| Compound | Space group | Theory | Remark | Energy of mixing from HfH2Se2 and HfH2S2 in the C2/m structure [meV/atom] |
|---|---|---|---|---|
| HfH2SeS | C2/m, #12 | LDA | doubtful: it includes the strain energy of another functional's geometry | -0.413 |